Calculated properties

a-Fe71B14Ta9Cr6
functional: r2SCAN
remark: a learned potential made the glass
density: 8.701 g cm⁻³
average CN: 12.4
average distance between bonded atoms: 2.552 angstrom
formation energy per atom (E_form): 0.0903 eV per atom

melt-quenched amorphous SiO2-Al2O3-MgO (molar ratio 71.3:14.9:13.8)
functional: r2SCAN+rVV10
remark: a learned potential made the glass
density: 2.442 g cm⁻³
E: 81.5 GPa
mean number of nearest neighbours around a cation: 4.15
average distance between bonded atoms: 1.721 angstrom
formation energy per atom (E_form): -3.00 eV per atom

melt-quenched amorphous Ca0.4Si0.4Al0.2O0.95N0.37
functional: r2SCAN+rVV10
remark: a learned potential made the glass
density: 2.923 g cm⁻³
E: 98.9 GPa
mean number of nearest neighbours around a cation: 4.87
average distance between bonded atoms: 2.078 angstrom
formation energy per atom (E_form): -2.66 eV per atom

melt-quenched amorphous SiO2-P2O5-Al2O3 (molar ratio 66.7:18.7:14.7)
functional: r2SCAN+rVV10
remark: a learned potential made the glass
density: 2.274 g cm⁻³
E: 59.2 GPa
mean number of nearest neighbours around a cation: 4.04
average distance between bonded atoms: 1.625 angstrom
formation energy per atom (E_form): -2.82 eV per atom

melt-quenched amorphous La2O3-HfO2-Al2O3-TiO2 (molar ratio 26.8:38:14.1:21.1)
functional: r2SCAN+rVV10
remark: a learned potential made the glass
density: 6.265 g cm⁻³
E: 98.3 GPa
mean number of nearest neighbours around a cation: 6.04
average distance between bonded atoms: 2.216 angstrom
formation energy per atom (E_form): -3.60 eV per atom

melt-quenched amorphous Zr0.72Si0.28O1.17N0.55
functional: r2SCAN+rVV10
remark: a learned potential made the glass
density: 4.793 g cm⁻³
E: 122 GPa
mean number of nearest neighbours around a cation: 5.54
average distance between bonded atoms: 2.052 angstrom
formation energy per atom (E_form): -2.77 eV per atom

melt-quenched amorphous Ta2O5-SiO2-TiO2 (molar ratio 56.2:31.2:12.5)
functional: r2SCAN+rVV10
remark: a learned potential made the glass
density: 6.127 g cm⁻³
E: 88.4 GPa
mean number of nearest neighbours around a cation: 5.18
average distance between bonded atoms: 1.890 angstrom
formation energy per atom (E_form): -3.03 eV per atom

amorphous Hf44W37Al19 oxide
functional: r2SCAN+rVV10
remark: a learned potential made the glass
density: 6.571 g cm⁻³
mean number of nearest neighbours around a cation: 5.37
average distance between bonded atoms: 1.953 angstrom
formation energy per atom (E_form): -2.94 eV per atom

melt-quenched amorphous SiO2-MgO (molar ratio 65:35)
functional: a learned potential
density: 2.453 g cm⁻³
number density: 73.64 atoms/nm³
mean cation co-ordination number: 4.219

melt-quenched amorphous HfO2-Al2O3-ZrO2 (molar ratio 40.7:19.8:39.5)
functional: r2SCAN+rVV10
remark: a learned potential made the glass
density: 6.356 g cm⁻³
E: 154 GPa
mean number of nearest neighbours around a cation: 5.89
average distance between bonded atoms: 2.038 angstrom
formation energy per atom (E_form): -3.54 eV per atom

amorphous Ge22Sb9Te45Se24
functional: r2SCAN+rVV10
remark: a learned potential made the glass
density: 5.198 g cm⁻³
E: 20.7 GPa
average CN: 2.59
average distance between bonded atoms: 2.623 angstrom
formation energy per atom (E_form): -0.0388 eV per atom

melt-quenched amorphous As43Te30Se17Sb10
functional: r2SCAN+rVV10
remark: a learned potential made the glass
density: 5.229 g cm⁻³
E: 21.1 GPa
average CN: 2.59
average distance between bonded atoms: 2.609 angstrom
formation energy per atom (E_form): 0.0530 eV per atom

melt-quenched amorphous Al2O3-doped HfO2 (13.6 mol% Al2O3)
functional: r2SCAN+rVV10
remark: a learned potential made the glass
density: 8.272 g cm⁻³
E: 149 GPa
mean number of nearest neighbours around a cation: 6.01
average distance between bonded atoms: 2.055 angstrom
formation energy per atom (E_form): -3.61 eV per atom

melt-quenched amorphous Se30Te30Ge24As16
functional: r2SCAN+rVV10
remark: a learned potential made the glass
density: 4.879 g cm⁻³
E: 20.2 GPa
average CN: 2.65
average distance between bonded atoms: 2.519 angstrom
formation energy per atom (E_form): -0.0350 eV per atom

melt-quenched amorphous HfO2-ZrO2-Al2O3 (molar ratio 70.2:23.4:6.4)
functional: r2SCAN+rVV10
remark: a learned potential made the glass
density: 8.130 g cm⁻³
E: 155 GPa
mean number of nearest neighbours around a cation: 6.33
average distance between bonded atoms: 2.093 angstrom
formation energy per atom (E_form): -3.66 eV per atom

melt-quenched amorphous As41Te41Ge18
functional: r2SCAN+rVV10
remark: a learned potential made the glass
density: 5.196 g cm⁻³
E: 23.9 GPa
average CN: 2.79
average distance between bonded atoms: 2.584 angstrom
formation energy per atom (E_form): 0.0880 eV per atom

melt-quenched amorphous In2O3-ZnO-ZrO2 (molar ratio 34.2:53.7:12.1)
functional: r2SCAN+rVV10
remark: a learned potential made the glass
density: 6.320 g cm⁻³
E: 106 GPa
mean number of nearest neighbours around a cation: 5.11
average distance between bonded atoms: 2.102 angstrom
formation energy per atom (E_form): -1.90 eV per atom

melt-quenched amorphous HfO2/MgO-doped ZrO2 (12 mol% HfO2 and 7 mol% MgO)
functional: r2SCAN+rVV10
remark: a learned potential made the glass
density: 5.912 g cm⁻³
E: 140 GPa
mean number of nearest neighbours around a cation: 6.49
average distance between bonded atoms: 2.129 angstrom
formation energy per atom (E_form): -3.63 eV per atom

melt-quenched amorphous Hf0.74Si0.26O1.69N0.21
functional: r2SCAN+rVV10
remark: a learned potential made the glass
density: 7.584 g cm⁻³
E: 123 GPa
mean number of nearest neighbours around a cation: 5.60
average distance between bonded atoms: 2.029 angstrom
formation energy per atom (E_form): -3.25 eV per atom

melt-quenched amorphous TiO2-SiO2 (25 mol% SiO2, balance TiO2)
functional: r2SCAN+rVV10
remark: a learned potential made the glass
density: 3.358 g cm⁻³
E: 96.3 GPa
mean number of nearest neighbours around a cation: 5.00
average distance between bonded atoms: 1.849 angstrom
formation energy per atom (E_form): -3.18 eV per atom

melt-quenched amorphous Te40Si37Ge23
functional: r2SCAN+rVV10
remark: a learned potential made the glass
density: 4.437 g cm⁻³
E: 37.2 GPa
average CN: 3.20
average distance between bonded atoms: 2.514 angstrom
formation energy per atom (E_form): 0.0936 eV per atom

amorphous Ge32Te52S16
functional: r2SCAN+rVV10
remark: a learned potential made the glass
density: 4.908 g cm⁻³
E: 22.9 GPa
average CN: 2.65
average distance between bonded atoms: 2.556 angstrom
formation energy per atom (E_form): -0.0201 eV per atom

melt-quenched amorphous Sn0.38Zn0.35In0.27O1.515
functional: r2SCAN+rVV10
remark: a learned potential made the glass
density: 6.431 g cm⁻³
E: 113 GPa
mean number of nearest neighbours around a cation: 5.24
average distance between bonded atoms: 2.069 angstrom
formation energy per atom (E_form): -1.72 eV per atom

amorphous Hf49Al44Si7 oxynitride with 28% N
functional: r2SCAN+rVV10
remark: a learned potential made the glass
density: 6.855 g cm⁻³
E: 156 GPa
mean number of nearest neighbours around a cation: 5.15
average distance between bonded atoms: 1.989 angstrom
formation energy per atom (E_form): -2.86 eV per atom